We ran LDA on a Sc<sub>4</sub>InN<sub>5</sub>(100) slab [No. 12] (slab thickness = 18.4 Å) and found that its WF is 3.74 eV.
When a NiAs-type vanadium phosphide(10-10) slab (slab thickness = 5.4 Å) is calculated with PBE, the WF is 4.89 eV.
When the (100) surface of NbMnGe4 [C2/m] (8.4 Å film) is calculated with PBE, the WF is 4.45 eV.
When a Ni<sub>3</sub>In<sub>2</sub>Sb<sub>2</sub>(001) slab [No. 12] (slab thickness = 5.1 Å) is calculated with PBE, the WF is 4.28 eV.